| formula | symmetry | method | result |
|---|---|---|---|
| SiGeO4 | C2 | DFT (r2SCAN) | average nearest-neighbor distance around Si (CN = 4) 1.618 angstrom; average nearest-neighbor distance around Ge (CN = 4) 1.732 angstrom |
| SiGe3S4 | Cm | r²SCAN+D3(BJ) | average nearest-neighbor distance around Si (CN = 4) 2.278 angstrom; average nearest-neighbor distance around Ge (CN = 4) 2.346 angstrom |
| SnSi5N8 | Pm | hybrid DFT (HSE06) | average nearest-neighbor distance around Si (CN = 4) 1.750 angstrom; average nearest-neighbor distance around Sn (CN = 4) 1.956 angstrom |
| Si2GeO6 | C2 | DFT (r2SCAN) | average nearest-neighbor distance around Si (CN = 4) 1.619 angstrom; average nearest-neighbor distance around Ge (CN = 4) 1.737 angstrom |